BEEF-vdW gives hexagonal CdMgSSe [P6_3mc] (remark: without LO-TO splitting) an ω_max(Γ) of 328 cm-1. PBEsol gives L21 AlCo2Nb (+1.6% (001) biaxial strain) (remark: without LO-TO splitting) an ω_max(Γ) of 330 cm-1. PBEsol gives hexagonal BiCaLi [P6_3mc] (remark: without LO-TO splitting) an ω_max(Γ) of 291 cm-1. HSE06 predicts that cubic Co2MnSn [Fm-3m] ([110], [001] shear strain component = +2.25%) (remark: doubtful; without LO-TO splitting) has an ω_max(Γ) of 237 cm-1.